* reaction Ru(cymene)(tmm)(g) + 9 H2(g) + 3 NH3(g) → Ru(s) + 3 HCN(g) + 11 CH4(g), cymene: p-cymene, tmm: trimethylenemethane: r2SCAN+rVV10//rev-vdW-DF2 (remark: this method missed its lab check, putting depositions too far uphill) reaction energy from total electronic energies -5.32 eV, free energy of reaction, ΔG$_{r}$, at 200 °C and a partial pressure of 1 bar for each gas -6.09 eV, free energy of reaction, ΔG$_{r}$, at 300 °C and a partial pressure of 1 bar for each gas -6.42 eV, free energy of reaction, ΔG$_{r}$, at 400 °C and a partial pressure of 1 bar for each gas -6.71 eV